Computed values

amorphous Na2Si2O5, one He atom, at one cell's lowest site, centred 2.71 Å from the nearest atom of the undisturbed glass, closest contact He to Na 2.72 Å
functional: rev-vdW-DF2 on r2SCAN+rVV10 geometries
remark: not checked against measurements; a learned potential made the glass
incorporation energy E_inc (free-gas reference, negative means bound): -0.03 eV

Ta2N (P-31m), B trapped at a vacancy of N, the lowest of the inequivalent N sites, B next to 6 Ta, including the vacancy's formation, B taken from α-rhombohedral B, removed N referred to the pure element
functional: r2SCAN+rVV10 on rescaled r2SCAN geometries
remark: not checked against measurements
solution energy E_sol excluding zero-point energy: 1.42 eV